First-principles data

Within transition-state theory on rev-vdW-DF2//r²SCAN+rVV10, the reaction MoCl5 → MoCl4* + Cl* at a full inhibitor layer of bis(dimethylamino)dimethylsilane (bound by SiMe2(NMe2)2 → SiC6H17N2* + ½ H2; 1.9 per nm²), less one molecule per cell, on Ru(0001) (clean surface) (at a gas pressure of 10 Pa, in a 1.57 nm² simulation cell) (remark: not checked against measurements; the product can fall back, so it assumes a further step that takes 1 s; with estimated vibrations) is found to have a log10 of the net rate per site in s⁻¹ at 250 °C, for this reaction in the absence of competing ones of 2.1, a log10 of the net rate per site in s⁻¹ at 400 °C, for this reaction in the absence of competing ones of 1.8 and a log10 of the net rate per site in s⁻¹ at 550 °C, for this reaction in the absence of competing ones of 1.6.
The reaction HfI4 → HfI3* + I* on Co(0001) (clean surface) (at a gas pressure of 10 Pa, in a 0.84 nm² simulation cell) was studied in transition-state theory on r²SCAN+rVV10 (remark: this method missed its lab check on sticking probabilities; the product can fall back, so it assumes a further step that takes 1 s), where its log10 of the net rate per site in s⁻¹ at 150 °C, for this reaction in the absence of competing ones equals -1.2, its log10 of the net rate per site in s⁻¹ at 250 °C, for this reaction in the absence of competing ones equals -1.0, its log10 of the net rate per site in s⁻¹ at 350 °C, for this reaction in the absence of competing ones equals -0.8 and its log10 of the net rate per site in s⁻¹ at 450 °C, for this reaction in the absence of competing ones equals -0.7.
Within transition-state theory on optB88-vdW//r²SCAN+rVV10, the reaction [C2H5S]* + Ru(EtCp)2 → EtCp* + [C2H5S]Ru(EtCp) (Ru(EtCp)2 = bis(ethylcyclopentadienyl)ruthenium) at a full inhibitor layer of ethanethiol (bound by EtSH → C2H5S* + ½ H2; 6.1 per nm²), less one molecule per cell, on Cu(111) (clean surface) (at a gas pressure of 10 Pa, in a 1.48 nm² simulation cell) (remark: not checked against measurements; a lower path may exist; from a constrained structure, not a true saddle; with estimated vibrations) is found to have a log10 of the net rate per site in s⁻¹ at 150 °C, for this reaction in the absence of competing ones of -38.1, a log10 of the net rate per site in s⁻¹ at 250 °C, for this reaction in the absence of competing ones of -30.9 and a log10 of the net rate per site in s⁻¹ at 350 °C, for this reaction in the absence of competing ones of -26.0.
The reaction [C4H9S]* + Mo(PhEt)2 → [C4H9S]Mo(PhEt)* + PhEt (Mo(PhEt)2 = bis(ethylbenzene)molybdenum) at a full inhibitor layer of butanethiol (bound by BuSH → C4H9S* + ½ H2; 5.9 per nm²), less one molecule per cell, on bare Mo(110) (1.54 nm² cell, gas at 10 Pa) was studied in transition-state theory on rev-vdW-DF2//r²SCAN+rVV10 (remark: not checked against measurements; a structure isn't fully relaxed; from a constrained structure, not a true saddle; its electronic state is in doubt; the final products' energy is unknown; with estimated vibrations), where its log10 of the net rate per site in s⁻¹ at 150 °C, for this reaction in the absence of competing ones equals -60.9, its log10 of the net rate per site in s⁻¹ at 250 °C, for this reaction in the absence of competing ones equals -49.7 and its log10 of the net rate per site in s⁻¹ at 350 °C, for this reaction in the absence of competing ones equals -42.0.
Within transition-state theory on optB88-vdW//r²SCAN+rVV10, the reaction O-[C2H6ClSi]* + Hf(NMe2)4 → O-Hf(NMe2)3* + [C2H6ClSi]NMe2 (Hf(NMe2)4 = tetrakis(dimethylamido)hafnium) at a full inhibitor layer of dichlorodimethylsilane (bound by SiMe2Cl2 + H* → SiC2H6Cl* + HCl; 2.8 per nm²), less one molecule per cell, on amorphous SiO2 with 4.1 OH per nm² (1.45 nm² cell, gas at 10 Pa) (remark: not checked against measurements; from a constrained structure, not a true saddle; one patch of a glass that a learned potential made; the slab has a lower form; the true top may be higher; with estimated vibrations) is found to have a log10 of the net rate per site in s⁻¹ at 150 °C, for this reaction in the absence of competing ones of -4.4, a log10 of the net rate per site in s⁻¹ at 250 °C, for this reaction in the absence of competing ones of -4.6 and a log10 of the net rate per site in s⁻¹ at 350 °C, for this reaction in the absence of competing ones of -4.7.
Within transition-state theory on rev-vdW-DF2//r²SCAN+rVV10, the reaction O-H* + Hf(MeCp)2Me(OMe) → O-Hf(MeCp)2Me* + MeOH (Hf(MeCp)2Me(OMe) = methoxo(methyl)bis(methylcyclopentadienyl)hafnium) at a full inhibitor layer of acetylacetone (enol) (bound by Hacac + OH* → C5H7O2* + H2O; 3.3 per nm²), less one molecule per cell, on amorphous HfO2 with 6.7 OH per nm² (1.19 nm² cell, gas at 10 Pa) (remark: not checked against measurements; a spectator ligand has slipped on or left its metal; a surface atom is drawn up, over an unknown barrier; one patch of a glass that a learned potential made; with estimated vibrations) is found to have a log10 of the net rate per site in s⁻¹ at 150 °C, for this reaction in the absence of competing ones of -23.6, a log10 of the net rate per site in s⁻¹ at 250 °C, for this reaction in the absence of competing ones of -19.9 and a log10 of the net rate per site in s⁻¹ at 350 °C, for this reaction in the absence of competing ones of -17.3.
The reaction WF6 → WF5* + F* at a full inhibitor layer of aniline (bound by aniline + OH* → C6H6N* + H2O; 4.5 per nm²), less one molecule per cell, on a-Al2O3 (7.2 OH/nm²) (at a gas pressure of 10 Pa, in a 1.11 nm² simulation cell) was studied in transition-state theory on rev-vdW-DF2//r²SCAN+rVV10 (remark: not checked against measurements; an unconfirmed saddle; one patch of a glass that a learned potential made; the product can fall back, so it assumes a further step that takes 1 s; the slab has a lower form; with estimated vibrations), where its log10 of the net rate per site in s⁻¹ at 250 °C, for this reaction in the absence of competing ones equals -13.9, its log10 of the net rate per site in s⁻¹ at 400 °C, for this reaction in the absence of competing ones equals -13.1 and its log10 of the net rate per site in s⁻¹ at 550 °C, for this reaction in the absence of competing ones equals -13.1.
The reaction [C2H3O2]* + MoOCl4 → Cl* + [C2H3O2]MoOCl3* at a full inhibitor layer of acetic acid (bound by AcOH → C2H3O2* + ½ H2; 5.6 per nm²) on clean TiN(100) (at a gas pressure of 10 Pa, in a 1.78 nm² simulation cell) was studied in transition-state theory on rev-vdW-DF2//r²SCAN+rVV10 (remark: not checked against measurements; an unconfirmed saddle; each molecule is taken to wait as the bound ion; the adsorbed precursor is ionized, so this holds only at about one per cell; the product can fall back, so it assumes a further step that takes 1 s; with estimated vibrations), where its log10 of the net rate per site in s⁻¹ at 250 °C, for this reaction in the absence of competing ones equals -11.4, its log10 of the net rate per site in s⁻¹ at 400 °C, for this reaction in the absence of competing ones equals -7.3 and its log10 of the net rate per site in s⁻¹ at 550 °C, for this reaction in the absence of competing ones equals -8.2.
The reaction [C2H3O2]* + Ru(tmm)(CO)3 → [C2H3O2]Ru(tmm)(CO)2* + CO (Ru(tmm)(CO)3 = tricarbonyl(trimethylenemethane)ruthenium) at a full inhibitor layer of acetic acid (bound by AcOH + OH* → C2H3O2* + H2O; 4.5 per nm²), less one molecule per cell, on hydroxylated monoclinic ZrO2(-111), with 4.5 bridging OH per nm² (1.33 nm² cell, gas at 10 Pa) was studied in transition-state theory on rev-vdW-DF2//r²SCAN+rVV10 (remark: not checked against measurements; an unconfirmed saddle; with estimated vibrations), where its log10 of the net rate per site in s⁻¹ at 150 °C, for this reaction in the absence of competing ones equals -16.7, its log10 of the net rate per site in s⁻¹ at 250 °C, for this reaction in the absence of competing ones equals -13.6 and its log10 of the net rate per site in s⁻¹ at 350 °C, for this reaction in the absence of competing ones equals -11.5.
The reaction Si(nBu)(OH)3 → C4H11O3Si* + H* (by C-H scission; Si(nBu)(OH)3 = butyltrihydroxysilane) on W(110) (clean surface) (at a gas pressure of 10 Pa, in a 1.13 nm² simulation cell) was studied in transition-state theory on optB88-vdW//r²SCAN+rVV10 (remark: r2SCAN+rVV10 missed its lab check on sticking probabilities; assumes that the H is carried off; crowded by its periodic images; the adsorbed molecule has a nearly broken bond; with estimated vibrations), where its log10 of the net rate per site in s⁻¹ at 150 °C, for this reaction in the absence of competing ones equals 3.9, its log10 of the net rate per site in s⁻¹ at 250 °C, for this reaction in the absence of competing ones equals 4.3, its log10 of the net rate per site in s⁻¹ at 350 °C, for this reaction in the absence of competing ones equals 4.1 and its log10 of the net rate per site in s⁻¹ at 450 °C, for this reaction in the absence of competing ones equals 3.6.
Within transition-state theory on optB88-vdW//r²SCAN+rVV10, the reaction MoO2Cl2 → MoO2Cl2(Cl)* (in which the surface's Si-Cl bond parts, with what it took from the surface in brackets) on Si(100)-(2×1), with one Cl on each dimer atom (1.18 nm² cell, gas at 10 Pa) (remark: r2SCAN+rVV10 missed its lab check on sticking probabilities; the product can fall back, so it assumes a further step that takes 1 s) is found to have a log10 of the net rate per site in s⁻¹ at 150 °C, for this reaction in the absence of competing ones of -8.5, a log10 of the net rate per site in s⁻¹ at 250 °C, for this reaction in the absence of competing ones of -9.6, a log10 of the net rate per site in s⁻¹ at 350 °C, for this reaction in the absence of competing ones of -10.3 and a log10 of the net rate per site in s⁻¹ at 450 °C, for this reaction in the absence of competing ones of -10.8.
Within transition-state theory on rev-vdW-DF2//r²SCAN+rVV10, the reaction HfCp(NMe2)3 → Hf(C5H5)(NMe2)2* + NMe2* (HfCp(NMe2)3 = (cyclopentadienyl)tris(dimethylamido)hafnium) on a-MoO3 with 4.1 OH/nm² (Mo native oxide model) (at a gas pressure of 10 Pa, in a 1.46 nm² simulation cell) (remark: this method missed its lab check on sticking probabilities; a lower path may exist; an electron probably moves on adsorption; one patch of a glass that a learned potential made; the path was followed in a higher electronic state; the product can fall back, so it assumes a further step that takes 1 s; with estimated vibrations) is found to have a log10 of the net rate per site in s⁻¹ at 150 °C, for this reaction in the absence of competing ones of 0.7, a log10 of the net rate per site in s⁻¹ at 250 °C, for this reaction in the absence of competing ones of -1.1, a log10 of the net rate per site in s⁻¹ at 350 °C, for this reaction in the absence of competing ones of -3.6 and a log10 of the net rate per site in s⁻¹ at 450 °C, for this reaction in the absence of competing ones of -5.4.
Within transition-state theory on r²SCAN+rVV10, the reaction N-H* + Mo(NtBu)2(NMe2)2 → N-Mo(NtBu)(NHtBu)(NMe2)2* (Mo(NtBu)2(NMe2)2 = bis(tert-butylimido)bis(dimethylamido)molybdenum) on a-Si3N4 with an areal density of 4.3 per nm² for NH2 and 4.3 per nm² for NH (at a gas pressure of 10 Pa, in a 2.33 nm² simulation cell) (remark: this method missed its lab check on sticking probabilities; a lower path may exist; its edge-sharing tetrahedra may be unusually reactive; one patch of a glass that a learned potential made; the product can fall back, so it assumes a further step that takes 1 s; the slab has a lower form; with estimated vibrations) is found to have a log10 of the net rate per site in s⁻¹ at 150 °C, for this reaction in the absence of competing ones of -10.2, a log10 of the net rate per site in s⁻¹ at 250 °C, for this reaction in the absence of competing ones of -11.6, a log10 of the net rate per site in s⁻¹ at 350 °C, for this reaction in the absence of competing ones of -12.7 and a log10 of the net rate per site in s⁻¹ at 450 °C, for this reaction in the absence of competing ones of -13.4.